formula  symmetry  system  theory  result
Pb3SeTe2 (010)  Pmmn  6.4 Å film  GGA-PBEsol  specific surface energy 0.18 J/m²
TiWCo6Al4  Pmmm  -  BEEF-vdW  net magnetization 0.32 μB per atom